Simulation summary

formula & case & functional & remark & O 1s binding energy shift in the initial-state approximation, relative to the O mean in the pristine film [eV] & initial-state O 1s core-level shift (CLS) from the same atom's binding energy in the pristine structure [eV] \\
\hline
amorphous 5:1:6 indium-gallium-zinc oxide & O atom (bonded to 1 In and 3 Zn; 2.89 Å from the defect) at interstitial H (charge -1; as a hydroxyl; nearest metals Zn at 2.4 Å, In at 2.4 Å, Zn at 2.4 Å, In at 2.5 Å and Zn at 2.9 Å) & r²SCAN & not checked against measurements; a learned potential made the glass; the structure isn't a minimum in HSE06; it may ionize in a larger cell; metals trap two of the electrons, and in HSE06 such forms are almost never as stable as charge +1; without the cell's charged background, about 0.2 eV higher per unit of positive charge; with the core hole its sign may differ & 0.08 & -0.04 \\
non-crystalline Ga$_{2}$O$_{3}$ & O atom (bonded to 3 Ga; 2.87 Å from the defect) at an O vacancy with one H 3.0 Å away (charge -1; as H on metal; the missing O was bonded to 3 Ga; the metals nearest to the vacant site are Ga at 1.5 Å, Ga at 1.8 Å, Ga at 2.3 Å, Ga at 3.2 Å and Ga at 3.5 Å) & r²SCAN & not checked against measurements; a learned potential made the glass; metals trap two of the electrons; without the cell's charged background, about 0.2 eV higher per unit of positive charge; with the core hole its sign may differ & -0.08 & 0.03 \\
indium gallium oxide (amorphous, 1 In per 2 Ga) & O atom (bonded to 2 In and 2 Ga; 3.17 Å from the defect) at an O vacancy (charge 0; the missing O was bonded to 3 Ga; nearest metals Ga at 1.6 Å, Ga at 1.7 Å, Ga at 2.3 Å, Ga at 2.9 Å and Ga at 3.1 Å) & r²SCAN & not checked against measurements; a learned potential made the glass; with the core hole its sign may differ & 0.15 & -0.09 \\
amorphous In-Ga-Zn oxide (In:Ga:Zn = 1:2:1) & O atom (bonded to 1 In, 1 Ga and 1 Zn; 2.53 Å from the defect) at interstitial H (charge -1; as a hydroxyl; nearest metals Ga at 2.3 Å, Ga at 2.3 Å, Zn at 2.8 Å, Zn at 3.0 Å and In at 3.0 Å) & r²SCAN & not checked against measurements; a learned potential made the glass; metals trap two of the electrons, and in HSE06 such forms are almost never as stable as charge +1; includes a lasting rearrangement of the glass; without the cell's charged background, about 0.2 eV higher per unit of positive charge; with the core hole its sign may differ & -0.18 & 0.02 \\